Computed values

Compound & System & Method & Remark & ΔE$_{tot}$ w.r.t. the polar polymorph [meV per 5-atom cell] \\
\hline
α-In$_2$Se$_3$-like monolayer Ga$_2$S$_3$ & at +4% biaxial strain, in a form with sixfold metals and the middle anion centred (AbCaB), on the polar form's lattice & LDA & not checked against measurements & 504.17 \\
α-In$_2$Se$_3$-like monolayer In$_2$S$_3$ & in a form with sixfold metals and the middle anion moved along a lattice vector, on the polar form's lattice & LDA & not checked against measurements & -49.12 \\
α-phase In$_2$Se$_3$ monolayer & at -1% biaxial strain, in a form with sixfold metals and the middle anion moved towards a lower metal, on the polar form's lattice & r2SCAN & not checked against measurements & 30.24 \\
α-In$_2$Se$_3$-like monolayer Ga$_2$Se$_3$ & at -1% biaxial strain, in a form with sixfold metals and the middle anion moved along a lattice vector, on the polar form's lattice & r2SCAN & not checked against measurements & 35.65 \\